First-principles data

At the GGA-PBEsol level, KNaAl2Te4 (potassium sodium aluminum telluride) (I422, #97) ([001] axis strained uniaxially by -3%) shows a theoretical bandgap energy of 1.37 eV.
At the GGA-PBEsol level, IrNiSi4 (iridium nickel silicide) (R-3m, #166) (under an applied pressure of 2.5 GPa) shows an average DOS within approximately ±0.2 eV of the Fermi level of 0.216 states/eV per atom.
At the GGA-PBE level, intermetallic Ni5Hg4Ga (P4/m, #83) shows a volume of 15.2 A^3/atom.
At the PBE+D3(BJ) level, PbCaF4 (lead calcium fluoride) (R-3m, #166) shows a bulk modulus K of 72 GPa.